Simulation summary

crystal, space group, method, result
orthorhombic InKCs2Sb2, "Ibam, No. 72", r2SCAN+rVV10, electron effective mass along [001] 0.32 mₑ; conduction-band effective mass along a 1.9 mₑ; b-axis electron effective mass 2.0 mₑ
orthorhombic RhSrSb, "Pnma, No. 62", r²SCAN, electric field gradient Vzz at Sb 7.00 ×10²¹ V/m²; (Vxx − Vyy)/Vzz at the Sb site 0.20; modulus of the antimony nuclear quadrupole coupling e²Qq/h 91.9 MHz; highest ν_NQR(Sb) 27.4 MHz
tetragonal Pt3MnY2Si4, "P-4m2, No. 115", r²SCAN, average Bader charge of Y 1.79 e; average Bader charge of Mn 0.53 e; average Bader charge of Pt -2.15 e; average Bader charge of Si 0.59 e
monoclinic NpEr2Cs3S6, "C2/m, No. 12", r2SCAN+rVV10, electron effective mass m* 0.50 mₑ
Ti2Nb3Mo4, P-3m1, r²SCAN, shear modulus G 44.4 GPa; Young's modulus of elasticity 124 GPa; Poisson's ratio 0.39; density ρ 8.51 g/cc; bulk modulus −V(∂P/∂V) 192 GPa; universal anisotropy index A^U 2.3
rhombohedral RuV2N, "R3m, No. 160", r²SCAN, atomic volume 11.1 Å³/atom
trigonal Ga2Pt3NiSc2, "P3m1, No. 156", r²SCAN, color coordinate L* 75; color coordinate a* 3; b* value 7; chroma in the CIE L*a*b* colour space 7
trigonal NiSeS, "P3m1, No. 156", r2SCAN+rVV10, average Bader volume of Ni 9.8 Å³; average Bader volume of Se 20.8 Å³; average Bader volume of S 19.4 Å³